Computed values

| Crystal | Symmetry | Method | Volume per atom [Å3/atom] |
|---|---|---|---|
| Nb2SnSb3 | Fmm2 | r²SCAN+rVV10 | 21.9 |